Simulation summary

| compound | space group | system | theory | ΔH_sol(Bi) [eV] | ΔH_sol(Bi) at saturation [eV] | Bi-induced volume change per dopant atom [Å³] |
|---|---|---|---|---|---|---|
| C49 TiSi2 | Cmcm | dilute Bi impurity | r2SCAN | 2.92 | 2.92 | 15.8 |